AgIn36Te17Se18 (Cm) was studied in r2SCAN+rVV10, where its volume equals 31.9 Å³/atom.
Within r²SCAN, CuAu6In3 (R-3) is found to have a volume of 18.9 Å³/atom.
Al48ZrGe11O96 (C2/m) was studied in r²SCAN, where its volume equals 10.0 Å³/atom.
Within r2SCAN+rVV10, LaIr3Ge2 (P6/mmm) is found to have a volume of 17.5 Å³/atom.